| crystal | symmetry | case | theory | remark | result |
|---|---|---|---|---|---|
| rhombohedral ZrTiNb<sub>2</sub>N<sub>4</sub> | R3m | (0001) in-plane biaxial strain of +2% | r2SCAN meta-GGA | doubtful | strain energy per atom 11.88 meV atom⁻¹ |
| tetragonal Cu<sub>2</sub>TlSe<sub>2</sub> | I4/mmm | - | DFT (PBEsol) | - | cell volume per atom 20.2 A^3/atom |